a-InGaZnO4 cooled at a rate of 3 × 10¹² K/s, In atom (with a share of the trapped electrons; neighbours O at 2.10, 2.19, 2.22 and 2.27 Å; nearest metal Ga at 2.71 Å; 1.64 Å from the defect) at an O vacancy holding one H (charge -1; as H on metal; the missing O was bonded to 1 In and 2 Ga; nearest metals Ga at 1.6 Å, In at 1.6 Å, Ga at 2.2 Å, In at 3.1 Å and Ga at 3.6 Å) | LAK on r2SCAN geometries (remark: such values missed their lab check, which had only other elements; a learned potential made the glass; metals trap two of the electrons, and in HSE06 such forms are almost never as stable as charge +1) | ¹¹⁵In quadrupolar coupling constant C_Q -151 MHz | electric field gradient asymmetry parameter 0.67